{"compound": "aluminum thiophosphate", "space_group": "P-42c", "method": "r²SCAN and r²SCAN+rVV10", "remark": "signs depend on the cell's orientation", "r41 (electronic contribution) [pm/V]": -1.75, "r63 (electronic contribution) [pm/V]": -1.68}
{"compound": "SrPdWO6", "space_group": "P312", "method": "r²SCAN", "remark": "signs depend on the cell's orientation", "r22 (electronic contribution) [pm/V]": -0.59, "r41 (electronic contribution) [pm/V]": 0.00}
{"compound": "Ba4Zn3F14", "space_group": "P-62m", "method": "r²SCAN", "remark": "signs depend on the cell's orientation", "r11 (electronic contribution) [pm/V]": 0.18}
{"compound": "Ti3SnO8", "space_group": "P2", "method": "r²SCAN", "remark": "signs depend on the cell's orientation", "r41 (electronic contribution) [pm/V]": 0.36, "r22 (electronic contribution) [pm/V]": 0.97, "r63 (electronic contribution) [pm/V]": 0.35, "r43 (electronic contribution) [pm/V]": 0.21, "r12 (electronic contribution) [pm/V]": 0.19, "r61 (electronic contribution) [pm/V]": 0.22}